Computed values

Q: What does r²SCAN give for the (110) surface of TaVC2 [P4/mmm] (4.3 Å film)?
A: The work function is 3.44 eV.

Task: estimate the GGA-PBEsol result for the (110) facet of Li₃Cd [#225] (film thickness 9.3 Å).
Answer: work function 3.32 eV